NiMnO3 (R3c), transition: Curie | r2SCAN+U fit to orders | MFA Curie temperature from a fit to different magnetic orderings 258 K | Curie-Weiss temperature from energy mapping -12 K | spin-wave bandwidth from exchange constants fitted to magnetic orderings 86 meV | spin wave stiffness coefficient from exchange constants fitted to spin configurations 301 meV Å²
CsAgC2 (P4/mmm) | AFQMC on cohesion (against r2SCAN) | AFQMC correction to the cohesive energy -0.01 eV atom⁻¹
Ti3Fe3GeAs2 (P-62m) | r2SCAN | volume 14.0 A^3/atom
Cu2NiO4 (Imma) | r2SCAN | E_f -0.83 eV atom⁻¹
LiBC (P-6m2) | PBE | E_f -0.38 eV atom⁻¹
antiperovskite Fe3RhN | r2SCAN | E_AFM − E_FM at the same geometry 88.8 meV per magnetic atom | change in ferromagnetic stabilization energy per 1% increase in volume -2.45 meV per magnetic atom | excess volume ΔV/V of the FM configuration over the antiparallel configuration -1.27 % | ferromagnetic moment size normalised to that in the antiparallel configuration 1.08
SbBr4Cl (P-1) | HSE06 | computed bandgap 1.76 eV
CuB5S4 (I-4) | r2SCAN | volume 11.7 A^3/atom
TiP-type HfAs | r2SCAN+rVV10 | E_f -1.17 eV atom⁻¹
Sr3Bi2Fe2O9 (C2/m) | r2SCAN+U | volume 15.0 A^3/atom
Li4TeO5 (I4/m) | r2SCAN+rVV10 | E_f -1.93 eV atom⁻¹
KLaTc2O6 (Pmma) | r2SCAN | E_f -2.32 eV atom⁻¹